Crystal; Space group; Functional; Remark; Energy relative to the composition-weighted average of Mg3Sn5O8 and Zn3Sn5O8 in their P4mm forms [meV per atom]
orthorhombic MgZn2Sn5O8; Pmm2; LDA; doubtful: it includes the strain energy of another functional's geometry; -1.041